Q: What does rev-vdW-DF2 give for the band of the antisymmetric Si-C stretch of CH3 bonded to Si (mixed with the rock of CH3 bonded to Si; motion of the slab's own bonds; one mode per cell) on amorphous SiO2 with 4.1 Si-CH3 per nm² (1.5 nm² cell) (remark: one small patch, and a learned potential made the glass)?
A: The mean length of the bonds involved in the stretch is 1.856 angstrom.

Task: estimate the DFT (PBEsol) result for the band of the C-C stretch of CH bonded to two C and Ru (mixed with the C-C stretch of CH2 bonded to two C; bend of CH bonded to two C and Ru; the higher in wavenumber of 2 such; 2 modes per cell) at the reacting site after the step Ru(EtCp)2 → C14H17Ru* + H* (Ru(EtCp)2 dissociates at a C-H bond of an ethyl's CH3) on bare Ir(111) (1.0 nm² cell) (remark: the product may have lower forms).
Answer: mean length of the bonds involved in the stretch 1.432 angstrom

Task: estimate the DFT (PBEsol) result for the band of the O-H stretch of OH bonded to two Al (the lower in wavenumber of 2 such; one mode per cell) at the reacting site before the step O-H* + SiPh(OMe)3 → O-SiPh(OMe)2* + MeOH on hydroxylated α-Al2O3(0001), with 15.3 bridging OH per nm² (1.4 nm² cell).
Answer: mean length of the bonds involved in the stretch 0.973 angstrom

Q: What does rev-vdW-DF2 give for the band of the Si-C stretch of CH3 bonded to Si (mixed with the wag of SiH2 bonded to C and Ge; one mode per cell) at the reacting site after the step SiH3CH3(g) → SiH2CH3* + H* (at the two atoms of one dimer (bare Ge and bare Ge)) on Ge(001)-2×1 surface without adsorbates (cell covering 2.6 square nanometres) (remark: the product may have lower forms)?
A: The mean length of the bonds involved in the stretch is 1.884 angstrom.

Task: estimate the rev-vdW-DF2 result for the band of the O-H stretch of OH bonded to Hf (one mode per cell) at the reacting site before the step O-H* + MoOCl4 → O-MoOCl3* + HCl on hydroxylated (1̄11)-oriented monoclinic HfO₂ surface with 2.3 × 10¹⁴ terminal and 2.3 × 10¹⁴ bridging OH per cm² (cell covering 1.3 square nanometres) (remark: other bonds also changed, which the equation doesn't show).
Answer: mean length of the bonds involved in the stretch 0.972 angstrom

Task: estimate the rev-vdW-DF2 result for the band of the C-H stretch of CH bonded to two C and Ru (4 modes per cell) at the reacting site after the step N-H* + Ru(EtCp)(dmpd) → N-Ru(EtCp)* + Hdmpd (dmpd = 2,4-dimethylpentadienyl) on β-Si₃N₄(0001) functionalized with NH₂ at 6.0/nm² and NH at 6.0/nm² (cell covering 1.5 square nanometres) (remark: the product may have lower forms).
Answer: mean length of the bonds involved in the stretch 1.091 angstrom

Q: What does rev-vdW-DF2 give for the band of the symmetric Ru-N stretch of NH2 bonded to two Ru (one mode per cell) at the reacting site after the step NH3 → NH2* + H* (NH3 dissociates at a bond to H) on pristine Ru(0001) (cell covering 1.0 square nanometres) (remark: the product may have lower forms)?
A: The mean length of the bonds involved in the stretch is 2.107 angstrom.

Q: What does r²SCAN+rVV10 give for the band of the antisymmetric N-C stretch of CH3 bonded to N (mixed with the rock of CH3 bonded to N; the lower in wavenumber of 2 such; one mode per cell) at the reacting site after the step Hf(NMe2)4 → Hf(NMe2)3* + NMe2* on pristine Al(111) (cell covering 1.1 square nanometres) (remark: the product may have lower forms)?
A: The mean length of the bonds involved in the stretch is 1.476 angstrom, the k∥ (Cartesian, interatomic, along the bond) is 17.3 eV/Å² and the assigned motion's contribution to the vibrational band is 57 %.

Task: estimate the r²SCAN+rVV10 result for the band of the Al-N stretch of NH3 bonded to Al (mixed with the motion of the slab's own bonds; wag of NH2 bonded to Al; 5 modes per cell) on AlN(0001) with 0.75 ML NH₂ and 0.25 ML NH₃ on the top-layer Al atoms (cell covering 1.0 square nanometres) (remark: the slab has an unscreened polarization field).
Answer: mean length of the bonds involved in the stretch 1.931 angstrom, k∥ (Cartesian, interatomic, along the bond) 8.5 eV/Å² and assigned motion's contribution to the vibrational band 47 %

Q: What does r²SCAN+rVV10 give for the band of the antisymmetric Si-H stretch of SiH2 bonded to two Ge (one mode per cell) at the reacting site before the step SiH2* → SiH* + H* (bridging neighbouring atoms of two dimers in one row (Ge and Ge)) on otherwise clean Si(001)-2×1 (2.4 nm² cell)?
A: The mean length of the bonds involved in the stretch is 1.490 angstrom and the k∥ (Cartesian, interatomic, along the bond) is 16.4 eV/Å².

Task: estimate the DFT (PBEsol) result for the band of the Zn-S stretch of SH bonded to Hf and Zn (mixed with the antisymmetric Hf-Cl stretch of Cl bonded to Hf; 2 modes per cell) at the reacting site after the step S-H* + HfCl4 → S-HfCl3* + HCl on zinc-blende ZnS(110) with 1 ML of H₂S (one per surface Zn), one-third dissociated into SH and H (cell covering 1.2 square nanometres) (remark: the product may have lower forms).
Answer: mean length of the bonds involved in the stretch 2.308 angstrom

Q: What does rev-vdW-DF2 give for the band of the Ga-O stretch of O bonded to Al, Ga and In (mixed with the symmetric In-O stretch of O bonded to Al, Ga and In; one mode per cell) at the reacting site after the step O-H* + O-AlMe2* → (O)2AlMe* + CH4 (earlier: AlMe3 monomer binds at O-H and loses Me as CH4) on a-InGaZnO₄ (6.9 OH/nm²) (cell covering 1.2 square nanometres) (remark: one small patch, and a learned potential made the glass; the product may have lower forms)?
A: The mean length of the bonds involved in the stretch is 1.923 angstrom.

Q: What does DFT (PBEsol) give for the band of the symmetric C-H stretch of CH3 bonded to Si (3 modes per cell) at the reacting site after the step SiMe3(NMe2) → SiMe3* + NMe2* on GaAs(110), clean surface (cell covering 1.4 square nanometres) (remark: the product may have lower forms)?
A: The mean length of the bonds involved in the stretch is 1.105 angstrom.

Task: estimate the r²SCAN+rVV10 result for the band of the Mo-O stretch of O bonded to Mo (one mode per cell) at the reacting site after the step MoO2Cl2 → MoOCl2* + O* on pristine Pt(111) (cell covering 1.1 square nanometres) (remark: the product may have lower forms).
Answer: mean length of the bonds involved in the stretch 1.665 angstrom and k∥ (Cartesian, interatomic, along the bond) 50.2 eV/Å²

Q: What does DFT (PBEsol) give for the band of the Mo-C stretch of CH3 bonded to Mo and Si (mixed with the skeletal bend at Si bonded to three C and three Mo; symmetric Mo-Si stretch of Si bonded to three C and three Mo; one mode per cell) at the reacting site before the step Cl* + SiMe3* → SiMe3Cl (earlier: SiMe3Cl dissociates at its bond to Cl) on pristine Mo(110) (cell covering 1.1 square nanometres)?
A: The mean length of the bonds involved in the stretch is 2.552 angstrom.

Task: estimate the r²SCAN+rVV10 result for the band of the antisymmetric C-H stretch of CH3 bonded to N (the highest in wavenumber of 3 such; 2 modes per cell) at the reacting site after the step Hf(NMe2)4 → Hf(NMe2)3* + NMe2* on bare GaN(10-10) (1.0 nm² cell) (remark: the product may have lower forms).
Answer: mean length of the bonds involved in the stretch 1.088 angstrom and k∥ (Cartesian, interatomic, along the bond) 30.8 eV/Å²